Simulation summary

Compound & Space group & Theory & Remark & Result \\
\hline
BaSrSnO4 & Cmcm, orthorhombic & DFT-PBEsol & doubtful & hole mass (harmonic mean over directions) 1.393 m_e \\
Zn5Se4Te & R3m, rhombohedral & DFT (r2SCAN) & - & hole mass (harmonic mean over directions) 0.313 m_e \\
ZnHfO3 & R3c & DFT (r2SCAN) & - & hole mass (harmonic mean over directions) 2.720 m_e; shear modulus (Hill average) 83.21 GPa; Young's modulus (Hill average) 216.9 GPa; elastic constant C11 315.5 GPa; elastic constant C12 146.7 GPa \\
Mg2HgZnSeTe3 & Cm & DFT (r2SCAN) & - & hole mass (harmonic mean over directions) 0.246 m_e; highest zone-centre vibration of the computed cell 289.7 cm⁻¹; energy of mixing from Mg3ZnSeTe3 and Hg3ZnSeTe3 in the Cm structure 18.48 meV/atom \\